First-principles data

## antiperovskite rubidium auride oxide
r2SCAN, under hydrostatic pressure results
hydrostatic bulk modulus: 18 GPa

## GaMgN<sub>3</sub>Zn<sub>2</sub> in R3m
r2SCAN, under hydrostatic pressure results
hydrostatic bulk modulus: 151 GPa

## Al<sub>6</sub>Be<sub>2</sub>O<sub>11</sub> in P2<sub>1</sub>
r2SCAN, under hydrostatic pressure results
hydrostatic bulk modulus: 233 GPa

## tetragonal Mn2B in I4/mcm
r2SCAN, under hydrostatic pressure results
hydrostatic bulk modulus: 222 GPa

## Cu<sub>3</sub>O<sub>12</sub>Os<sub>4</sub> in Im-3
r2SCAN, under hydrostatic pressure results
hydrostatic bulk modulus: 250 GPa

## MoN<sub>2</sub>Zn in R3m
r2SCAN, under hydrostatic pressure results
hydrostatic bulk modulus: 259 GPa

## CaF<sub>2</sub>H<sub>6</sub>Sr<sub>3</sub> in F-43m
r2SCAN, under hydrostatic pressure results
hydrostatic bulk modulus: 47 GPa

## α-tin monoselenide in Pnma
vdW-DF3-opt2, under hydrostatic pressure results
hydrostatic bulk modulus: 31 GPa

## AuPS4 in P-1
rev-vdW-DF2, under hydrostatic pressure results
hydrostatic bulk modulus: 10 GPa